| Formula | System | Method | Remark | Density of states within about 0.2 eV of the Fermi level [states/eV per atom] |
|---|---|---|---|---|
| intermetallic Mg2Ag2In | film with its surfaces parallel to the (100) planes, about 8 Å thick (on the ordered crystal's own axes), with Cu for the outermost Ag | PBEsol | doubtful | 0.374 |